DFT results

When a niobium atom occupying a hafnium lattice site next to a barium atom occupying a hafnium lattice site in monoclinic hafnium dioxide (charge -1) is calculated with DFT (r2SCAN), the O Bader charge averaged over 2 atoms located 3.3 Å from the center of the defect is -1.33 e, the Bader charge of one O atom 3.4 Å from the defect center is -1.32 e, the Bader charge of one Hf atom 3.7 Å from the defect center is 2.61 e, the Bader charge of one O atom 3.7 Å from the defect center is -1.32 e, the O Bader charge averaged over 2 atoms located 3.8 Å from the center of the defect is -1.32 e and the Bader charge of one O atom 4.1 Å from the defect center is -1.35 e.